Compound & Symmetry & System & Method & Remark & Result & measured \\
\hline
VClBr3 & Pmn21 & at 4 GPa & r²SCAN+D3(BJ) & - & net spin moment 0.2 μB/atom & - \\
orthorhombic MoS3 & Imma & (001) plane strained biaxially by -2% & DFT (r2SCAN) & - & maximum first-shell Mo–neighbour separation r_max 2.389 Å; lattice strain perpendicular to the (001) planes 2.828 % & - \\
monoclinic BiIn2SbTe6 & Pm & (001) plane strained biaxially by -3% & HSE06+D3(BJ) & - & calculated band gap 0.2 eV & - \\
orthorhombic In4SOTe4 & Imm2 & - & r²SCAN+D3(BJ) & - & calculated band gap 0.9 eV & - \\
CaHe2ZrF6 & Fm-3m & - & DFT (r2SCAN) & doubtful & directionally averaged hole effective mass (harmonic mean) 4.639 m_0 & - \\
tetragonal TiNb2CN2 & I4mm & - & DFT (LDA) & - & mean atomic volume 10 Å³ per atom & - \\
CuAu-ordered CuAlSe2 & - & - & PBEsol+D3 & - & calculated minimum direct band gap 0.776 eV & CuAlSe2 (I-42d): band gap = 2.67 eV (direct) \\
orthorhombic HfGe & Cmcm & - & TM & - & mean atomic volume 18 Å³ per atom & - \\
rhombohedral La2CoNiS6 & R-3 & - & DFT (r2SCAN) & without LO-TO splitting & ω_max(Γ) 344 1/cm & - \\
Cd4HgSeTe4 & I-4 & -2.4% uniaxial strain along [110] & hybrid DFT (HSE06) & - & calculated minimum direct band gap 1.077 eV; total energy per atom referenced to zero strain 2.101 meV/atom; uniaxial stress (tension positive) -0.804 GPa & - \\
tetragonal ZrGa2Ge & I4/mmm & - & PET-OMAD-S (machine-learned potential) & - & incompressibility 103 GPa & - \\
trigonal ReMoSSe3 & P3m1 & - & optB88-vdW & - & near-Fermi-level density of states (DOS, window half-width ≈ 0.2 eV) 0.602 states/eV per atom & - \\
LaFe2Si2 & I4/mmm & - & HISS & - & calculated band gap 0.0 eV & - \\
tetragonal Cs2Ca2AsSb & P4mm & - & SCAN & doubtful: it includes the strain energy of another functional's geometry & formation energy -1.0 eV per atom & - \\
trigonal Zr4Sn2CN & P-3m1 & - & hybrid DFT (HSE06) & - & incompressibility 147 GPa & - \\
tetragonal AgCu & I41/amd & - & MS1 & - & near-Fermi-level density of states (DOS, window half-width ≈ 0.2 eV) 0.281 states/eV per atom; average electron speed at the Fermi level 12.24 10⁵ m/s & - \\